DFT results

* SrAg2ZnF8 (P-1): HSE06 high-frequency dielectric constant 2.71, refractive index n 1.65, Δn 0.238, sub-gap reflectivity R 0.060, clamped-ion polarisability 14.7 Å³ per formula unit
* WO(PO4) (Pna21): HSE06 high-frequency dielectric constant 4.29, refractive index n 2.07, Δn 0.375, sub-gap reflectivity R 0.122, clamped-ion polarisability 12.2 Å³ per formula unit
* K2ScSi4O10F (I4/m): r2SCAN high-frequency dielectric constant 2.46, ε_ion 3.78, refractive index n 1.57, Δn 0.028, sub-gap reflectivity R 0.049, clamped-ion polarisability 20.1 Å³ per formula unit
* BiFeVO5 (P-1): HSE06 high-frequency dielectric constant 4.68, refractive index n 2.16, Δn 0.158, sub-gap reflectivity R 0.135, clamped-ion polarisability 14.5 Å³ per formula unit